First-principles data

formula; space group; theory; remark; net magnetization [μB per atom]
Ni3InH; P63/mmc, no. 194; PBE; -; 0.00
Zr3Ta5V16; P3m1; r2SCAN; the magnetic order is undecided; 0.01
Li2Mg2Mn3As4; I-42m; r²SCAN+rVV10; -; 0.00
K2TeSe; P3m1, no. 156; r²SCAN+rVV10; -; 0.00
SrCu2Si2; I4/mmm, no. 139; r2SCAN; -; 0.00
AuAlO2; R-3m; r²SCAN+rVV10; -; 0.00
MgNiMn2O6; R3, no. 146; PBE; -; 0.40
I6BrCl; P1, no. 1; r²SCAN+D4; -; 0.00
SrCa(CO3)2; R-3, no. 148; r2SCAN; -; 0.00
Nb3Tl; Pm-3n; r2SCAN; -; 0.00
K2PdI6; I4/mmm, no. 139; r²SCAN+rVV10; -; 0.00
La2BiAs; R-3m, no. 166; r2SCAN; -; 0.00